{"compound": "a shorted capacitor of wurtzite Al0.67Sc0.33N (0001) between VN(001) electrodes", "system": "8 cation planes thick, ordered alloy with zigzag chains of the rarer cation, rock-salt VN strained to fit the film, abrupt single-domain model, at the interface that the polarization points toward", "method": "r²SCAN+rVV10", "remark": "not checked against measurements", "N_contacts/A for Al(film)–N(electrode) [per nm²]": 4.8, "minimum Al(film)–N(electrode) interatomic distance d_min [Å]": 1.94, "average length of interfacial contacts between Al atoms of the film and N atoms of the electrode [Å]": 1.98, "N_contacts/A for Sc(film)–N(electrode) [per nm²]": 4.8, "minimum Sc(film)–N(electrode) interatomic distance d_min [Å]": 2.12, "average length of interfacial contacts between Sc atoms of the film and N atoms of the electrode [Å]": 2.35}